DFT results

α-quartz SiO₂(0001) surface with 9.7 geminal OH groups per nm², etch step (*O)2SiF2 + NH3(g) → (*O)SiF2(NH2) + *OH (NH3 breaking the Si-O back bond), cell area 1.44 nm²
functional: r2SCAN+rVV10
remark: not checked against measurements
E_ads of the reactant (negative if bound): -0.81 eV
product energy relative to the separated reactants: 0.49 eV
net energy change from non-interacting reactants to product at the preferred site among those tested: -0.01 eV

H-saturated Si(100)-(2×1) dimer surface, one H per dimer atom, reaction Si-H* + B2H6 → Si-B2H5* + H2 (ligand exchange on a hydrogen-ended surface), 1.18 nm² supercell
functional: ωB97M-V//r2SCAN+rVV10
remark: not checked against measurements
reactant adsorption energy (negative if bound): -0.26 eV